Simulation summary

r2SCAN+U predicts that MgThI5Br in P1 (no spin) has a density of 4.19 g/cm³. r2SCAN+rVV10 predicts that Zr2IBr3 in P-6m2 has a density of 5.77 g/cm³, an energy above competing phases of 28 meV/atom and a cohesive energy of 4.35 eV/atom. DFT (r2SCAN) gives NiRuBe2 in Fm-3m a density of 7.63 g/cm³, a cohesive energy of 4.98 eV/atom and a states at Fermi level of 0.48 per eV per atom. DFT (r2SCAN) gives MnNi6Al in P4/mmm a density of 8.14 g/cm³, an energy above competing phases of 8 meV/atom, a cohesive energy of 4.65 eV/atom and a states at Fermi level of 0.49 per eV per atom. r2SCAN+rVV10 predicts that TaPb7S2 in P-3m1 has a density of 10.53 g/cm³, an energy above competing phases of 17 meV/atom, a cohesive energy of 4.01 eV/atom and a states at Fermi level of 0.41 per eV per atom. Experiment gives InSeI (tetragonal, I41/a) a density of 4.69 g/cm³ (experimental density, not X-ray). r2SCAN+rVV10 gives InSeI in P3m1 a density of 5.16 g/cm³ and a cohesive energy of 2.89 eV/atom. r2SCAN+rVV10 predicts that PbBiF5 in P4/nmm has a density of 8.42 g/cm³, an energy above competing phases of 62 meV/atom and a cohesive energy of 4.03 eV/atom. Experiment gives SrMg2Sb2 (P-3m1) a density of 4.2 g/cm³ (Al2CaSi2 type, X-ray density). DFT (r2SCAN) gives SrMg2Sb2 in P-3m1 a density of 4.15 g/cm³, an energy above competing phases of -119 meV/atom and a cohesive energy of 3.00 eV/atom. DFT-LDA predicts that LiFe3Co3P4 in P-6m2 has a density of 6.78 g/cm³ and a states at Fermi level of 0.79 per eV per atom. DFT (PBE) predicts that CeAu2Si2 in I4/mmm has a density of 10.18 g/cm³, an energy above competing phases of -53 meV/atom, a cohesive energy of 4.51 eV/atom and a states at Fermi level of 1.24 per eV per atom. When NaCl (Fm-3m) is measured, the cohesive energy is 3.3 eV per atom. When NaCl (halite, Fm-3m) is measured, the density is 2.17 g/cm³ (298 K). DFT (PBE) predicts that CsCl-type NaCl has a density of 2.25 g/cm³, an energy above competing phases of 155 meV/atom and a cohesive energy of 2.95 eV/atom. DFT (r2SCAN) gives LiMoP2O7 in C2 a density of 3.72 g/cm³ and a cohesive energy of 5.37 eV/atom. DFT (PBE) predicts that Hf3Ge2O10 in P-1 has a density of 8.26 g/cm³, an energy above competing phases of 142 meV/atom and a cohesive energy of 6.44 eV/atom. r2SCAN+U gives Ba2CoFeO6 in C2/m a density of 5.89 g/cm³. DFT (r2SCAN) predicts that Mo3B4 in Immm has a density of 8.18 g/cm³, a cohesive energy of 6.38 eV/atom and a states at Fermi level of 0.42 per eV per atom. DFT (r2SCAN) gives Rb2Au2ZnAs2 in C2/m a density of 5.37 g/cm³ and a cohesive energy of 2.72 eV/atom.